Calculations on Li<sub>4</sub>AlH<sub>3</sub>O<sub>2</sub> [P-3m1] with r²SCAN+D4 yield a density of 1.88 g/cm³.
With r²SCAN+rVV10, we obtain for YZnSi [P-6m2] (wavelength: 510, thickness: 10) a least plasma energy over polarisations of 4.06 eV, a reflectance at 510 nm of 46 %, a plasmonic quality −ε1/ε2 at 510 nm of 0.00, a lightness L* of 73, a redness a* of -1 and a yellowness b* of 6.
With DFT (r2SCAN), we obtain for CrP4 [C2/c] a net magnetic moment of 0.00 μB/atom.
With DFT (r2SCAN), we obtain for LiCu<sub>2</sub>O<sub>3</sub> [Pmmn] a width of the hyperbolic range of photon energy of 0.49 eV, a chroma C* of 4, a lightness L* of 68, a redness a* of -1, a yellowness b* of -4 and a least plasma energy over polarisations of 1.06 eV.
With DFT (r2SCAN), we obtain for NaBi2H2I [P-3m1] a net magnetic moment of 0.00 μB/atom.
Calculations on LiAsF6 [R-3] with hybrid DFT (HSE06) yield a calculated least direct gap of 8.46 eV.
With linear response in PBEsol, we obtain for ordered La<sub>3</sub>In<sub>0.5</sub>Al<sub>0.5</sub> [P4/mmm] an electron-phonon coupling λ of 1.69.
With DFT (r2SCAN), we obtain for palladium dioxide (PdO<sub>2</sub>) [Pnnm] a volume of 10.4 Å³/atom.